Calculated properties

Mg2HgS3 (Fdd2); r2SCAN+rVV10; density: 4.09 g/cm³; energy above competing phases: 54 meV/atom; cohesive energy: 3.42 eV/atom
Sr3PuN4 (Fmm2), (100) surface; r2SCAN meta-GGA; surface energy: 0.96 J/m2
ThRh4Zn3 (R-3m); r2SCAN meta-GGA; magnetic moment: 0.00 μB/atom
Cu2Fe2Ge4O13 (P21/m); r2SCAN+U; bulk modulus: 96 GPa